Simulation summary

Task: estimate the revPBE result for the Li-Mg compound Li7Mg (No. 187) (remark: doubtful: it includes the strain energy of another functional's geometry).
Answer: mixing energy relative to Mg and Li in the P63/mmc structure -14.54 meV/atom